First-principles data

compound, space group, functional, ΔEf [eV per atom]
Tl₃PO₃S, "P6₃, hexagonal", r2SCAN+rVV10, -1.37
ZrNiAs, "Pnma, orthorhombic", DFT (r2SCAN), -0.96
RhTe₂, "Pa3̄, cubic", r2SCAN+rVV10, -0.46
Li₂ZnSiTe₄, "I4̄2m, tetragonal", DFT (r2SCAN), -0.61
TlPbO₃, "R3c, rhombohedral", DFT (r2SCAN), -0.85
CaH₂F₂, "Pa3̄, cubic", DFT (r2SCAN), -2.41
CaThV₂O₈, "I4̄m2, tetragonal", DFT (r2SCAN), -3.23
Al₂VO₄(PO₄), "P4̄, tetragonal", DFT (r2SCAN), -2.83